DFT results

monoclinic ordered W0.75Mo0.25Ge0.25Si1.75 in Cm, monoclinic
functional: r2SCAN
shortest distance from W to its first shell of neighbours: 2.574 Å
longest distance from W to its first shell of neighbours: 2.675 Å

monoclinic Fe3CoB4 in Pm, monoclinic, uniaxial [001] strain of +2%
functional: PET-OMat-S (machine-learned potential)
volume: 8.0 Å³ per atom

tetragonal MnSe in I-4m2, tetragonal, +1% biaxial strain parallel to (110)
functional: SCAN
largest spin moment on one atom: 4.178 μB

tetragonal ordered Al0.25In0.5Ga0.25As in P-42m, tetragonal, uniaxial [001] strain of +1.6%
functional: r2SCAN
mean electron mass: 0.05 electron masses